{"formula": "4H-SiC(0001) (top Si atoms each bonded to one H) after replacing 3.1 H/nm² with Br", "case": "0.98 nm² cell", "xc": "r2SCAN+rVV10", "remark": "on the hexagonally stacked one of this polytype's two terraces", "mean Bader charge per added bromine atom bonded to 1 Si [e]": -0.70, "mean Br-Si bond length for added Br bonded to 1 Si [angstrom]": 2.241}
{"formula": "bare GaP(110)", "case": "recoil ejection of Ga from the surface, kick along the outward normal to the Ga atom, which has 3 Ga-P bonds to the surface and lies 0.60 Å below the highest atom, 1.25 nm² cell at 0 K, one trajectory after a recoil of 7.103 eV", "xc": "r2SCAN molecular dynamics", "restoring force on Ga at 13.39 fs [eV/Å]": 2.36, "restoring force on Ga at 24.66 fs [eV/Å]": 2.85, "restoring force on Ga at 40.1 fs [eV/Å]": 1.27, "restoring force on Ga at 54.31 fs [eV/Å]": 0.71, "restoring force on Ga at 72.34 fs [eV/Å]": 0.88, "restoring force on Ga at 91.89 fs [eV/Å]": 1.07}
{"formula": "non-crystalline Ga-Zn oxide of metal composition Ga:Zn = 1:1", "case": "O atom (neighbours Ga at 1.83 Å (which has 4 O), Ga at 1.90 Å (4 O), Zn at 1.98 Å (4 O); 3.75 Å from the defect) at an O vacancy (charge 0; the missing O was bonded to 2 Ga and 2 Zn; nearest metals Ga at 1.2 Å, Ga at 1.6 Å, Zn at 2.4 Å, Zn at 2.4 Å and Zn at 3.4 Å), 1 eV broadening, energy scale calibrated to ZnO's measured peak", "xc": "r2SCAN with half a core hole", "remark": "such values missed their lab check; a learned potential made the glass", "onset energy of the oxygen K-edge NEXAFS spectrum at the 0.25 Mb level [eV]": 532.05, "O K-edge absorption centroid position in the 528–548 eV window [eV]": 539.26, "photon energy of the 1st of 4 absorption maxima at the oxygen K edge [eV]": 536.3, "position of the 2nd of 4 oxygen K-edge absorption peaks [eV]": 538.3, "O K-edge absorption peak energy (3rd of 4 peaks) [eV]": 542.8, "position of the 4th of 4 absorption peaks at the O K edge [eV]": 545.8}
{"formula": "gas-phase ion-pair formation e⁻ + MoO(NMe2)2 → MoO(NMe2)⁻ + NMe2⁺ (rearranged) + e⁻", "xc": "ωB97M-V//ωB97X-D3(BJ)", "remark": "not checked against measurements", "thermochemical onset at 0 K [eV]": 8.19}
{"formula": "hexagonal VN", "sg": "P-6m2", "case": "vacancy-mediated migration of gold, on N's site, paired with a vacancy of N", "xc": "optB86b-vdW on r2SCAN geometries", "remark": "the same calculation in r2SCAN missed its lab check; an upper bound", "Q at fixed vacancy concentration [eV]": 2.46}
{"formula": "bare Pt(111)", "case": "O atom (in O2; bonded to O, and to 2 Pt of the surface) of reacted O3 (split into O2 (on Pt) and O (on Pt)), coverage 0.94 per nm²", "xc": "PBEsol ΔSCF on r2SCAN+rVV10 geometries", "remark": "other products may be lower", "O 1s core-level binding energy relative to E_F (calibrated against one experimental peak) [eV]": 531.66}
{"formula": "AlN(10-10), with one NH2 on each top Al and one H on each top N, after replacing 4.3 NH2 per nm² by Br", "case": "reaction NH2(surface) + HBr(g) → Br(surface) + NH3(g), 0.93 nm² cell", "xc": "rev-vdW-DF2//r2SCAN+rVV10", "remark": "not checked against measurements", "mean energy change of the reaction on going from zero to this coverage [eV]": -0.81, "interval-averaged reaction energy (coverage from 2.2/nm² to the current coverage) [eV]": -0.74}
{"formula": "bilayer van der Waals heterostructure of MgCl2 on GaS with parallel AbbA CaB stacking", "case": "sites lettered from the bottom, anions in capitals, strained to a common lattice", "xc": "rev-vdW-DF2 with spin-orbit coupling", "remark": "not checked against measurements", "valence band edge vs. the vacuum level above the top surface (at 0.27 of the way along Γ→K) [eV]": -6.293, "VBM weight on layer 1 from the bottom [%]": 97, "VBM weight on layer 2 from the bottom [%]": 3, "conduction band minimum at Γ relative to the top vacuum level [eV]": -3.908, "fraction of the CBM probability density in layer 1 from the bottom [%]": 98, "fraction of the CBM probability density in layer 2 from the bottom [%]": 2}
{"formula": "a-In–Ga–Zn–O with cation ratio In:Ga:Zn = 1:1:2", "case": "Zn atom (neighbours O at 1.86, 1.87 and 1.97 Å; nearest metal Ga at 2.89 Å; 2.34 Å from the defect) at an O vacancy (charge +1; the missing O was bonded to 2 Ga and 1 Zn; nearest metals Ga at 1.9 Å, Zn at 2.3 Å, Ga at 2.4 Å, Zn at 3.1 Å and Ga at 3.5 Å)", "xc": "r²SCAN", "remark": "a learned potential made the glass; this form is never the stable one in HSE06", "s-like net spin within the atom's PAW radius [electrons]": 0.009, "l = 1 projected spin population in the atom's PAW augmentation sphere [electrons]": 0.024, "d-projected spin population within the atomic PAW sphere [electrons]": 0.024}
{"formula": "Cu(111) (clean surface)", "case": "surface Cu atom (bonded to 9 Cu, and to N of the adsorbate; 0.4 Å above the adsorbate-free surface's top heavy atom; one of 3 alike) beside intact adsorbed ZrCp(NMe2)3, coverage 0.67 per nm²", "xc": "r2SCAN+rVV10", "d_min(Cu–Cu) [angstrom]": 2.55, "maximum bond distance r_max(Cu–Cu) [angstrom]": 2.75, "substrate–adsorbate bond distance d(Cu–N) [angstrom]": 2.21}
{"formula": "a-In–Ga–Zn–O with cation ratio In:Ga:Zn = 10:1:1", "case": "O atom (bonded to 4 In; 3.84 Å from the defect) at an O vacancy (charge +2; the missing O was bonded to 4 In; nearest metals In at 2.0 Å, In at 2.2 Å, In at 2.3 Å, In at 2.3 Å and Ga at 3.4 Å)", "xc": "r²SCAN", "remark": "such values missed their lab check; a learned potential made the glass", "C_Q(¹⁷O) [MHz]": 3.17, "EFG asymmetry parameter η": 0.47}
{"formula": "low-cristobalite SiO2(101) carrying 4.9 single (Q³) SiOH groups per 100 Å²", "case": "reaction O-SiH3* + tBuOH → O-SiH2(OtBu)* + H2 (co-reactant's ligand exchange; following O-H* + SiH3(NiPr2) → O-SiH3* + HNiPr2; the grafted Si is bonded to one O of the surface), 1.63 nm² cell", "xc": "RPBE//r2SCAN+rVV10", "remark": "not checked against measurements", "E_ads before reaction (negative = bound) [eV]": -0.34, "E_rxn (non-interacting reactants to non-interacting products) [eV]": -0.61, "energy of the adsorbed products relative to the separated reactants, prior to desorption [eV]": -0.60, "energy cost of releasing the product molecule from the surface into the gas phase [eV]": -0.01}
{"formula": "AlHF2(ads) → AlHF(ads) + F(ads) on Al-terminated NiAl(100)", "xc": "harmonic transition-state theory on RPBE//rev-vdW-DF2", "log10(k_f/s⁻¹) at 200 °C": 8.8, "log10(k_f/s⁻¹) at 300 °C": 9.6, "log10(k_f/s⁻¹) at 400 °C": 10.1, "log₁₀(k_−1/s⁻¹), reverse step, per site with θ = 1 for each reacting adsorbate, T = 300 °C": 5.8, "base-10 logarithm of the reactive sticking coefficient at 300 °C": 0.0}
{"formula": "hexagonal La2O3", "case": "hafnium–aluminum complex (Hf(La)–Al(La)), in its lowest form at each charge", "xc": "HSE06", "remark": "not checked against measurements", "ΔV_rel (q = -1, E_F = E_V) [Å3]": -4.8, "V_rel (q = -1, E_F = CBM) [Å3]": -5.6, "dΔE_f/dε for (001) in-plane biaxial strain (positive in tension), q = -1, ε_F = 0 at the VBM [meV/%]": 190, "minimum ∂E_form/∂ε over orientations, uniaxial tension along [100] with lateral relaxation, charge state -1, Fermi level at E_v [meV/%]": -37, "upper limit over orientations of the formation energy vs. tensile strain slope, uniaxial stress along [100], charge -1, Fermi energy at the valence band edge [meV/%]": 67}
{"formula": "bare Mo(110)", "case": "surface Mo atom (bonded to 10 Mo, and to F of the adsorbate; 0.1 Å above the adsorbate-free surface's top heavy atom) beside reacted SiMe3F (split into C2H6FSi (on Mo) and CH3 (on Mo)), coverage 0.89 per nm²", "xc": "r2SCAN+rVV10", "remark": "other products may be lower", "d_min(Mo–Mo) [angstrom]": 2.68, "maximum bond distance r_max(Mo–Mo) [angstrom]": 3.19, "substrate–adsorbate bond distance d(Mo–F) [angstrom]": 2.32}
{"formula": "β-Si3N4", "sg": "P6_3/m", "case": "carbon–carbon complex (C(Si)–C(Si)), net spin 0 μB at charge 0 and 1 μB at charge -1, in a metastable form at charge 0", "xc": "DD-r2SCAN + one-dimensional multiphonon theory with HSE06 coupling", "remark": "one charge is never the lowest (negative U); the pair isn't bound at some charges; other routes probably dominate; such values missed their lab check badly, and real capture can be far faster", "hole capture cross-section σ_p at 300 K via direct multiphonon emission, defect charge q = -1 before capture [cm²]": 1.3e-21}
{"formula": "reactant complex (RC) of the protolysis Ir(OH)3F3(g) + H2O(g) → Ir(OH)4F2(g) + HF(g)", "case": "quartet", "xc": "PW6B95-D3(BJ)//ωB97X-D3(BJ)", "remark": "not checked against measurements; strong spin-orbit coupling is left out", "H_rel (298 K, separated reactants as zero) [kJ/mol]": -42.9}
{"formula": "Ag in place of one Mo atom 1.7 Å below the Si-terminated hexagonal MoSi2(10-11) surface", "case": "Ag relaxes off the site", "xc": "RPBE on rescaled rev-vdW-DF2 geometries", "remark": "the same calculation in rev-vdW-DF2 missed its lab check on pure metals", "Ag_Mo defect formation energy with chemical potentials from solid Ag and solid Mo [eV]": 2.07, "energy change on moving the impurity to this site from an equivalent site 4.6 Å below the surface [eV]": -1.38}
{"formula": "MgO", "case": "interstitial tin, in the lowest form on its migration path", "xc": "PBEsol", "remark": "not checked against measurements", "lowest eigenvalue of the elastic dipole tensor in charge state +4, with the Fermi level at the VBM (positive for lattice expansion) [eV]": 37.4, "intermediate principal double-force moment of the defect (elastic dipole, positive = expansive), charge +4, Fermi level at the top of the valence band [eV]": 37.5, "P_1 in the +4 charge state for E_F = E_v (elastic dipole principal values ordered P_1 ≥ P_2 ≥ P_3, positive for dilatation of the crystal) [eV]": 39.7}
{"formula": "cubic CoSi", "sg": "P2_13", "case": "B20 structure, in tension along [110], other stresses relaxed", "xc": "r²SCAN", "true stress at 1% tensile strain [GPa]": 3.28, "true stress at 2.5% tensile strain [GPa]": 7.82, "true stress at 5% tensile strain [GPa]": 14.4, "true stress at 7.5% tensile strain [GPa]": 19.6, "true stress at 10% tensile strain [GPa]": 23.7, "true stress at 12.5% tensile strain [GPa]": 26.3}
{"formula": "non-crystalline GeSe2", "case": "reaction Ge-Se + H2O → Ge-OH + H-Se of one molecule with one Ge-Se bond, at one 2.34 Å bond picked for a low transition state, with the attacked Ge bonded to 4 Se, and the leaving Se to 2 Ge at an angle of 103° to the bond", "xc": "transition-state theory on r2SCAN+rVV10", "remark": "not checked against measurements; a learned potential made the glass; the highest of 2 saddles; rough, as the saddle's unstable mode wasn't resolved; no tunnelling or back reaction", "pre-exponential factor including the ZPE term at 900 °C (log10 of the value in s⁻¹)": 11.7}
{"formula": "hydroxylated bixbyite In2O3(111) surface with 3.4 bridging OH groups per nm²", "case": "surface In atom (bonded to 5 O, and to S of the adsorbate; 1.4 Å below the adsorbate-free surface's top heavy atom; one of 2 alike) beside the adsorbed product of the step OH* + H2S → SH* + H2O, coverage 0.56 per nm²", "xc": "r2SCAN ΔSCF on r2SCAN+rVV10 geometries", "remark": "its lab check passed, but had no case like this; its calibration, in a metal, may not carry over; the product may have lower forms", "binding energy E_b of the indium 3d5/2 level with respect to the vacuum level of the surface without adsorbates (calibrated to one measured line) [eV]": 448.45}
{"formula": "hydroxylated (-111) surface of monoclinic HfO2, bearing 2.3 terminal and 2.3 bridging OH groups per square nanometre", "case": "reaction O-H* + Cu(dmap)2 → O-Cu(dmap)* + Hdmap (first ligand exchange; dmap = 1-dimethylamino-2-propoxo), 1.31 nm² cell", "xc": "ωB97M-V//r2SCAN+rVV10", "remark": "r2SCAN+rVV10 missed its lab check on barriers; the path ends above the lowest product, and the step's own rise may be far lower", "E_a,overall incl. desorption (largest energy increase from any state to a later one) [eV]": 2.32}
{"formula": "the reaction 3 Ni(s) + O3(g) → 3 NiO(s)", "xc": "rev-vdW-DF2", "remark": "not checked against measurements", "ZPE-uncorrected reaction energy (electronic energies only) [eV]": -5.80, "reaction free energy at 200 °C with each gas at 1 bar [eV]": -4.87, "reaction free energy at 300 °C with each gas at 1 bar [eV]": -4.68, "reaction free energy at 400 °C with each gas at 1 bar [eV]": -4.50}
{"formula": "Pb adatom on free-standing 1H-MoS2 monolayer with a θ = 21.8° 5-7 tilt GB featuring Mo-Mo bonds", "xc": "rev-vdW-DF2 on r2SCAN+rVV10 geometries", "remark": "the same calculation in r2SCAN+rVV10 missed its lab check", "binding strength at the deepest site, measured from the isolated atom (positive if bound) [eV]": 3.35, "energy at the penetration transition state, referenced to the free atom [eV]": 1.09, "lowest-energy-site energy with respect to an adatom on the pristine monolayer [eV]": -2.19, "transition-state energy of through-layer migration, adatom on the pristine layer as reference [eV]": 2.26}
{"formula": "reduced-density amorphous InGaZnO4 (ρ = 5.53 g cm⁻³)", "case": "O atom (bonded to 1 In and 2 Ga; 3.46 Å from the defect) at an O vacancy with one H 2.5 Å away (charge -1; as H on metal; the missing O was bonded to 4 In; the metals nearest to the vacant site are In at 1.9 Å, In at 2.0 Å, In at 2.5 Å, In at 2.7 Å and Ga at 3.6 Å)", "xc": "r²SCAN", "remark": "not checked against measurements; a learned potential made the glass; metals trap two of the electrons, and in HSE06 such forms are almost never as stable as charge +1; includes a lasting rearrangement of the glass; without the cell's charged background, about 0.2 eV higher per unit of positive charge; with the core hole its sign may differ", "ΔE_B(O 1s, initial state) with respect to the pristine-film O average [eV]": 0.46, "ΔE_B(O 1s, initial state) with respect to the same site in the defect-free cell [eV]": -0.17}
{"formula": "normal spinel MgAl2O4", "case": "silicon dopant on an aluminum site", "xc": "r²SCAN", "silicon Bader net charge at a total defect charge of +1 [e]": 3.32}
{"formula": "gas-phase conversion of WCl2F3 to WClF4 via protonolysis by HF with release of HCl", "xc": "ωB97M-V//ωB97X-D3(BJ)", "remark": "this method missed its lab check on activation energies; the saddle lies below the separated products; strong spin-orbit coupling is left out", "H(TS) − H(separated reactants) at 298 K on the doublet (S = 1/2) surface [kJ/mol]": -23.7}
{"formula": "non-crystalline In-Zn oxide of metal composition In:Zn = 1:5", "case": "O atom (neighbours Zn at 1.89 Å (which has 3 O), Zn at 1.98 Å (4 O), Zn at 2.13 Å (4 O), Zn at 2.15 Å (4 O); 1.61 Å from the defect) at an O vacancy (charge +2; the missing O was bonded to 4 Zn; nearest metals Zn at 1.9 Å, Zn at 1.9 Å, Zn at 2.1 Å, Zn at 2.3 Å and Zn at 3.4 Å)", "xc": "r²SCAN", "remark": "such values missed their lab check; a learned potential made the glass; includes a lasting rearrangement of the glass", "C_Q(¹⁷O) [MHz]": -2.65, "EFG asymmetry parameter η": 0.20}
{"formula": "polar orthorhombic (Pca21) HfO2 with Y on 6.25% of the cation sites and compensating vacancies on 1.56% of the O sites", "case": "clamped to the polar phase's (001) plane at +3% biaxial strain, in its own lowest orientation, one quasi-random Hf30Y2O63 cell", "xc": "HSE06 on r2SCAN+rVV10 geometries", "remark": "not checked against measurements", "total energy relative to the ferroelectric orthorhombic (Pca2_1) film [meV per formula unit]": -23.5}
{"formula": "cubic diamond (C)", "case": "palladium substitutional, charge +1, spin 1/2, about C3v symmetry, nucleus: C with 3 C at 1.48 to 1.51 Å and 1 Pd at 1.85 Å, 3.11 Å from the atom with the most spin, mean of 3 alike", "xc": "DD-PBE0 on HSE06 geometries", "¹³C Fermi contact term a [MHz]": 2.68, "¹³C anisotropic hyperfine parameter b (A∥ = a + 2b) [MHz]": 3.62, "net unpaired spin inside the atomic Voronoi polyhedron [electrons]": 0.030}
{"formula": "sapphire (Al2O3)", "case": "vacancy–carbon complex (V(O)–C(O)), net spin 0 μB at charge +2 and 1 μB at charge +1, in a metastable form at charge +2", "xc": "HSE06 + one-dimensional multiphonon theory", "remark": "a lower electronic state was found; the carrier changes its orbital on the way; one vibration describes it poorly; such values missed their lab check badly, and real capture can be far faster", "hole capture cross-section σ_p at 300 K via direct multiphonon emission, defect charge q = +1 before capture [cm²]": 8.3e-24, "hole capture cross-section σ_p at 450 K via direct multiphonon emission, defect charge q = +1 before capture [cm²]": 4.1e-23, "hole capture coefficient C_p at 300 K by direct multiphonon capture, initial charge state +1 [cm³/s]": 6.7e-17, "thermal activation energy of σ_p near 300 K, hole capture by the defect in charge state +1 [eV]": 0.10}